Simulation summary

r²SCAN+rVV10 gives a single S atom adsorbed on Au(100) a closest Au separation at the diffusion saddle point (lowest-barrier hop) of 2.31 Å, a saddle-point height over the outermost atom of the clean surface, lowest-energy hopping path of 1.74 Å, a Bader charge at the transition state of the lowest-barrier hop of -0.34 e and a magnitude of the adatom's Hirshfeld spin moment at the transition state of the lowest-barrier hop of 0.00 μB.